First-principles data

The C_O–C_O pair in alpha-quartz silica (#154) was studied in DFT (r2SCAN) (remark: C_O–C_O(-2) has rearranged away from the named sites; C_O–C_O(-4) may not be converged), where its transition level above valence band (-2/-4) equals 6.74 eV.

Within hybrid DFT (HSE06), Y on Ca's site next to a vacancy of F in CaF2 (Fm-3m) (remark: at or just beyond a band edge in HSE06) is found to have a transition level above valence band (-1/-2) of 9.57 eV and a transition level below conduction band (-1/-2) of -0.11 eV.

Within r²SCAN+U, Ba6Mn5O16(001) surface (#64) (terminated by a half layer of O, with Mn beneath, from the bulk band edges) is found to have an electron affinity of 3.3 eV.

Mg on Ca's site in CaMgGe (Pnma) (in the growth that favours it most) was studied in r²SCAN with HSE06 band edges, where its formation energy with Fermi level in mid gap equals 0.31 eV.

Within r²SCAN with HSE06 band edges, an O_P center in ordered CdSn0.5Si0.5P2 (#82) (remark: further charges may be stable) is found to have a transition level above valence band (+1/-1) of 0.96 eV and a transition level below conduction band (+1/-1) of 0.99 eV.

The (001) surface of HfV2 (I4122) (ending in 2 V over Hf) was studied in DFT (r2SCAN), where its work function equals 3.8 eV.

Ba2PdS3(011) surface (#71) (terminated by a half layer of S, with Ba beneath) was studied in r²SCAN+rVV10, where its work function equals 3.9 eV.

Within r²SCAN with HSE06 band edges, a Pd_Si center in silicon (remark: further charges may be stable) is found to have a unpaired electrons (charge 0) of 0.00 and a unpaired electrons (charge -1) of 1.

N vacancy in Cd(CH4N2S)2(SCN)2·2H2O (P-1) (site 2i at 0.31 0.15 0.08, in equilibrium with the phases into which the crystal would decompose) was studied in r²SCAN+rVV10 with HSE06 band edges, where its formation energy with Fermi level in mid gap equals 1.99 eV.

BABF(10-10) surface (#190) (terminated by a half layer of Ba, with O beneath) was studied in DFT (r2SCAN), where its outer atoms move out from slab middle (Ba) equals -0.19 Å.

Within DFT (r2SCAN), a random alloy of Ca3.75Sr1.25Si3 (I4/mcm) is found to have an energy of formation of -0.5 eV per atom.

Within hybrid DFT (HSE06), a Nb_Hf center in RbHfF5 (#64) is found to have a transition level above valence band (+1/0) of 5.07 eV, a transition level below conduction band (+1/0) of 4.05 eV, a transition level above valence band (0/-1) of 7.01 eV and a transition level below conduction band (0/-1) of 2.10 eV.

Within hybrid DFT (HSE06), ordered Cu2Hg0.6Zn0.4SnS4(20-1) surface (#5) (Cu-terminated, with S, Sn and CuS2 beneath, from the bulk band edges) is found to have an electron affinity of 4.8 eV.

Within DD-RSH-CAM, a Ni_Ta center in Ag3TaS4 (#215) (remark: further charges may be stable) is found to have a transition level above valence band (0/-1) of 0.74 eV, a transition level below conduction band (0/-1) of 2.98 eV, a transition level above valence band (-1/-2) of 2.37 eV, a transition level below conduction band (-1/-2) of 1.35 eV, a transition level above valence band (-2/-3) of 2.77 eV and a transition level below conduction band (-2/-3) of 0.95 eV.

Within r²SCAN+rVV10 with HSE06 band edges, a Li_Zn center in HgZn2Te3 (#9) (Wyckoff site 4a, (x, y, z) = (0.0, 0.25, 0.5), atomic chemical potentials minimizing the defect formation energy) is found to have a formation energy with Fermi level in mid gap of 0.03 eV.

Within DFT (r2SCAN), the (001) surface of α-YSF (P4/nmm) (ending in S over Y) is found to have a surface energy of 0.5 J/m².

AgCoS2(01-15) surface (#166) (terminated by a half layer of Ag, with S beneath) was studied in DFT (r2SCAN), where its filled surface states above valence top equals 0.16 eV and its tensile surface stress averaged over directions equals 0.8 N/m.

Within r²SCAN+rVV10, ordered Cd0.5Zn0.5Te(100) surface (#115) (ZnTe-terminated, with CdTe beneath, from the bulk band edges) is found to have an electron affinity of 4.1 eV.

Within DFT (r2SCAN), Ti6Pb2O(10-10) surface (#164) (TiPb-terminated, with 2 Ti beneath) is found to have a surface energy of 1.2 J/m².

Within hybrid DFT (HSE06), Gd5Y11O24(01-1) surface (#1) (Y3O3-terminated, with GdO3 beneath, from the bulk band edges) is found to have an ionization potential of 5.7 eV.

Within r²SCAN with HSE06 band edges, N on Te's site in LaAgOTe (P4/nmm) is found to have a transition level above valence band (0/-1) of 0.03 eV and a transition level below conduction band (0/-1) of 2.37 eV.

A random substitutional alloy of MgSe0.378Te0.622 (#216) was studied in r²SCAN+rVV10, where its volume equals 30 Å³ per atom.

The (0001) surface of Hf2MnFe3 (R-3m) (ending in 3 Fe over Hf) was studied in DFT (r2SCAN), where its work function equals 4.3 eV.

Within r²SCAN with HSE06 band edges, a V_O center in rhombohedral dysprosium oxyfluoride (defect formation energy minimized over growth conditions) (remark: further charges may be stable) is found to have a formation energy with Fermi level in mid gap of -1.55 eV.

Within DFT (r2SCAN), HgBeSe2(110) surface (#122) (Se-terminated, with HgBe beneath) is found to have a calculated gap at face of 1.37 eV.

A N_O center in BaSi(PO4)2 (#12) (8j position, fractional coordinates 0.02, 0.25, 0.33, at the defect's most favourable allowed chemical potentials) was studied in r²SCAN with HSE06 band edges (remark: further charges may be stable), where its formation energy with Fermi level in mid gap equals 1.67 eV.

Within r²SCAN+rVV10 with HSE06 band edges, Mg on Al's site in AgHg2AlTe4 (I-42m) is found to have a transition level above valence band (0/-1) of 0.02 eV and a transition level below conduction band (0/-1) of 0.95 eV.

DyZn2(011) surface (#74) (DyZn-terminated, with Zn beneath) was studied in DFT (r2SCAN), where its tensile surface stress averaged over directions equals 0.9 N/m.

A Cl_O center in kotoite (magnesium orthoborate) (8h site at (0.2, 0.7, 0.36)) was studied in r²SCAN with HSE06 band edges, where its transition level above valence band (+1/-1) equals 5.06 eV and its transition level below conduction band (+1/-1) equals 2.20 eV.

Within DFT (r2SCAN), a random substitutional alloy of InScO3 (#206) is found to have an energy of formation of -2.8 eV per atom.

Within r²SCAN+rVV10 with HSE06 band edges, Mg on Y's site in YGaS3 (Ama2) (in the growth that favours it most) is found to have a formation energy with Fermi level in mid gap of 0.31 eV.

The F_O–F_O pair in argutite (germanium dioxide) was studied in hybrid DFT (HSE06) (remark: shallow levels aren't counted), where its only stable charge equals 2 e.